First-principles data

Within r2SCAN+rVV10, one He atom in glassy Al2SiO5 (bottleneck in one glass cell, saddle-point geometry, ring composition 4 Al + 2 Si + 6 O, center-to-nearest-atom distance 1.73 Å in the unperturbed host, shortest contact r(He···O) = 2.11 Å) (remark: a learned potential made the glass) is found to have a maximum guest harmonic frequency in the frozen-host approximation of 700 cm⁻¹ and a 2nd highest harmonic normal-mode frequency of the gas species with the glass network fixed of 350 cm⁻¹.

Within ωB97M-V//ωB97X-D3(BJ), the gas-phase dissociative ionization e⁻ + SiF3(NEt2) → SiF3⁺ + NEt2 + 2 e⁻ (remark: not checked against measurements) is found to have a thermochemical threshold Eth(0 K) of 13.57 eV.

Within PBE0-D3(BJ)/SMD//B3LYP-D4 with no outer waters, the binding of the C2H2N3⁻ anion to [Cd(H2O)7]²⁺ yielding [Cd(C2H2N3)(H2O)5]⁺ + 2 H2O in water (ligand, in any protonation state: 1,2,4-triazole) (remark: the same calculation in ωB97M-V/SMD missed its lab check; the method's mean absolute error on like measurements is 8.8 log units) is found to have a log10 of the complex formation constant at 25 °C of 11.4.

Within PBEsol (partly with r2SCAN force constants) + T-matrix and Boltzmann transport, interstitial B (B_i) in wurtzite aluminum nitride [P63mc, #186] (direction-averaged, q = +1, n_def = 1e20 cm⁻³, carrier-phonon scattering not included) (remark: the same calculation in r2SCAN missed its lab check on dopants that give free carriers; the defect's scattering is probably a little low) is found to have a phonon thermal conductivity at room temperature with mean free paths limited to 20 nm by boundary scattering of 25.9 W m⁻¹ K⁻¹, a phonon thermal conductivity at room temperature with mean free paths limited to 100 nm by boundary scattering of 51.0 W m⁻¹ K⁻¹ and a phonon thermal conductivity at room temperature with mean free paths limited to 1000 nm by boundary scattering of 86.9 W m⁻¹ K⁻¹.